First-principles data

ZrHf2MgN4 (No. 123) by r2SCAN => formation energy from the elements -1.82 eV per atom
Y2GeO5 (Pnma) by r2SCAN => formation energy from the elements -3.17 eV per atom
PtGeO4 (No. 65) by r2SCAN => formation energy from the elements -1.18 eV per atom
Cu9Cd3O16 (P-4) by r2SCAN+U => formation energy from the elements -0.76 eV per atom
cubic pyrochlore AgSbO3 by r2SCAN => formation energy from the elements -1.15 eV per atom
LaLu3Pd2 (P4/mmm) by r2SCAN => formation energy from the elements -0.60 eV per atom
AlGe2Si2As (No. 156) by r2SCAN+rVV10 => formation energy from the elements -0.16 eV per atom
Be3P2 (No. 122) by r2SCAN => formation energy from the elements -0.33 eV per atom
Zr6Hf2C3 (No. 166) by r2SCAN => formation energy from the elements -0.59 eV per atom
SrTeO3 (Pbcn) by HSE06 => formation energy from the elements -1.94 eV per atom
Sr3TeO6 (No. 14) by HSE06 => formation energy from the elements -2.37 eV per atom
NbTi3HfN5 (No. 8) by r2SCAN => formation energy from the elements -1.77 eV per atom